{"compound": "O vacancy decorated with 2 F atoms near the (001) interface of monoclinic HfO₂ on amorphous SiO₂", "system": "distance from interface 1 into the amorphous SiO₂: 2.0 Å", "method": "HSE06", "remark": "one site in one model; not checked against measurements", "binding energy (positive if bound) relative to 2 separate atoms of interstitial F 4.7 Å into the amorphous SiO2 (Fermi level at the VBM of monoclinic HfO2) [eV]": 4.86, "binding energy (positive if bound) relative to 2 separate atoms of interstitial F 4.7 Å into the amorphous SiO2 (Fermi level at mid-gap of monoclinic HfO2) [eV]": 4.86}